{"formula": "Sc2Cu2Bi", "sg": "P4/mbm", "case": "neutral N interstitial, 30-atom cell", "xc": "r2SCAN", "electronic DOS in a window of about ±0.4 eV centered on the Fermi energy [states/eV per atom]": 0.466}
{"formula": "Ti2Fe3Pt4", "sg": "C2/m", "case": "(001) surface, 15.3 Å film", "xc": "r2SCAN", "remark": "doubtful", "computed electronic band gap [eV]": 0.00}
{"formula": "URhIn", "sg": "P-62m", "case": "(10-10) surface, 12.3 Å film", "xc": "PBEsol", "surface energy γ [J m-2]": 1.54}
{"formula": "Ta14WMo", "sg": "P4/mmm", "case": "neutral Ta vacancy (site 2 of 5), 32-atom cell", "xc": "r2SCAN", "electronic DOS in a window of about ±0.4 eV centered on the Fermi energy [states/eV per atom]": 1.112}
{"formula": "Sn2Ge5", "sg": "P1", "xc": "HSE03", "electronic DOS in a window of about ±0.4 eV centered on the Fermi energy [states/eV per atom]": 0.033}
{"formula": "monoclinic PtSnHfSe₆", "sg": "Cm", "xc": "LDA", "remark": "doubtful", "electron band mass [m₀]": 0.96}
{"formula": "tetragonal Zn₂SnCdTe₄", "sg": "I4̄", "xc": "PET-OMat-S (machine-learned potential)", "remark": "without LO-TO splitting", "ω_max(Γ) [cm⁻¹]": 160}
{"formula": "rhombohedral Pd₄HfSc₃", "sg": "R3̄m", "case": "Nb_Hf center, 1-in-4 replacement", "xc": "r2SCAN+SOC", "electronic DOS in a window of about ±0.4 eV centered on the Fermi energy [states/eV per atom]": 0.747}
{"formula": "tetragonal In₄Mg₉", "sg": "I4/m", "case": "neutral V_Mg center (site 1 of 3), 39-atom host supercell", "xc": "PBEsol", "electronic DOS in a window of about ±0.4 eV centered on the Fermi energy [states/eV per atom]": 0.402}
{"formula": "trigonal ordered Ba₀.₅Sr₀.₅ZnSi₀.₅Sn₀.₅", "sg": "P3m1", "case": "(112̄0) surface plane, 8.9 Å thick", "xc": "optPBE-vdW", "computed electronic band gap [eV]": 0.31}
{"formula": "tetragonal NiLaCa₂Ba", "sg": "P4/mmm", "case": "neutral V_Ba center, 30-atom host supercell", "xc": "r2SCAN", "electronic DOS in a window of about ±0.4 eV centered on the Fermi energy [states/eV per atom]": 0.920}
{"formula": "Rh3NiAl4", "sg": "P4/mmm", "xc": "HSE06", "electronic DOS in a window of about ±0.4 eV centered on the Fermi energy [states/eV per atom]": 0.252}
{"formula": "MgTa2Pd9", "sg": "P4/mmm", "case": "Nb substituting for Ta, 1 in 8", "xc": "PBEsol", "electronic DOS in a window of about ±0.4 eV centered on the Fermi energy [states/eV per atom]": 0.497}
{"formula": "trigonal In₃Rh₂Hf₃", "sg": "P31m", "case": "neutral Rh_Hf center, 48 atoms per supercell, pure elements as reference", "xc": "HSE06", "remark": "doubtful: it includes the strain energy of another functional's geometry", "E_form [eV]": 1.29}
{"formula": "Cs4CrSe3S", "sg": "Cm", "xc": "HSE06", "computed electronic band gap [eV]": 2.01}
{"formula": "rhombohedral ZrTeHI", "sg": "R3m", "case": "two-dimensional crystal, 1 monolayer", "xc": "r2SCAN+D3(BJ)", "remark": "doubtful", "CBM depth below vacuum [eV]": 2.74}
{"formula": "tetragonal Ni₃Co₃Mn₂", "sg": "P4mm", "case": "neutral V_Ni center (next to 4 Co, 4 Mn and 4 Ni), 32-atom host supercell", "xc": "PBEsol", "remark": "doubtful", "electronic DOS in a window of about ±0.4 eV centered on the Fermi energy [states/eV per atom]": 1.244, "spin polarization ratio near the Fermi energy [%]": 49.81, "total spin moment ms of the cell [Bohr magnetons]": 13.82, "maximum local spin moment [Bohr magnetons]": 2.960}
{"formula": "LiF2H", "sg": "R-3m", "xc": "r2SCAN", "formation energy [eV atom⁻¹]": -2.49, "observed": "formation enthalpy -225.22 kcal/mol (298 K)"}
{"formula": "hexagonal PtHf₆Se₂", "sg": "P6̄2m", "case": "(101̄0) surface plane, 6.4 Å thick", "xc": "HISS", "computed electronic band gap [eV]": 0.00}
{"formula": "cubic AuCo₄Zr", "sg": "F4̄3m", "case": "neutral V_Au center, 24-atom host supercell", "xc": "WC", "electronic DOS in a window of about ±0.4 eV centered on the Fermi energy [states/eV per atom]": 1.286, "spin polarization ratio near the Fermi energy [%]": -64.92, "maximum local spin moment [Bohr magnetons]": 1.360}
{"formula": "orthorhombic NiNbAs", "sg": "Pnma", "xc": "r2SCAN", "volume per atom [Å³ per atom]": 14.1}
{"formula": "cubic CuTa₃", "sg": "Pm3̄n", "case": "neutral V_Cu center, 32-atom host supercell", "xc": "HSE06", "electronic DOS in a window of about ±0.4 eV centered on the Fermi energy [states/eV per atom]": 0.956}
{"formula": "La2PtPd", "sg": "R-3m", "xc": "PBEsol", "volume per atom [Å³ per atom]": 26.1}
{"formula": "monoclinic GaBiO₃", "sg": "Cm", "case": "neutral Ga_Bi center, 30 atoms per supercell, pure elements as reference", "xc": "rMS-RPBEl", "remark": "doubtful: it includes the strain energy of another functional's geometry", "E_form [eV]": -0.19}
{"formula": "triclinic KSeO₄F", "sg": "P1̄", "xc": "TASK", "computed electronic band gap [eV]": 4.06}
{"formula": "rhombohedral Al₂Mn₂V₃", "sg": "R3̄m", "case": "neutral Mn_Al center, 28 atoms per supercell, pure elements as reference", "xc": "r2SCAN", "remark": "doubtful: the cells may be in different spin or electronic states, so their differences needn't come from the stated change", "E_form [eV]": 0.62}
{"formula": "tetragonal FeMo₂Ta₃", "sg": "P4/mmm", "case": "(110) surface plane, 6.7 Å thick", "xc": "PET-OMat-S (machine-learned potential)", "surface energy γ [J m-2]": 2.58}
{"formula": "triclinic GaZn₃AgS₅", "sg": "P1", "case": "Au_Zn center (site 1 of 6), 1-in-12 replacement", "xc": "r2SCAN", "computed largest gap near EF [eV]": 1.927, "computed energy gap between occupied and unoccupied states [eV]": 0.000}
{"formula": "hexagonal NbTiZr₂N₄", "sg": "P6̄m2", "case": "(112̄0) surface plane, 6.1 Å thick", "xc": "BEEF-vdW", "work function [eV]": 3.94}
{"formula": "rhombohedral Ti₃La₄O₁₂", "sg": "R3̄", "case": "K_La center (6-fold site), 1-in-8 replacement", "xc": "r2SCAN", "remark": "doubtful: a label or description may not fit the structure that was computed", "average of the 6 shortest interatomic distances from the doping site [angstrom]": 2.760}
{"formula": "LaCoGe3", "sg": "I4mm", "case": "(100) surface, 4.3 Å film", "xc": "PBEsol+DMFT", "largest screened d-shell local moment in the paramagnetic phase [Bohr magnetons]": 0.547, "largest instantaneous d-shell magnetic moment [Bohr magnetons]": 1.479, "quasiparticle mass enhancement factor m*/mb": 1.500}
{"formula": "β-CdAg₂I₄", "sg": "I4̄2m", "xc": "GFN1-xTB (tight binding)", "orientationally averaged effective hole mass (harmonic average) [m₀]": 0.904}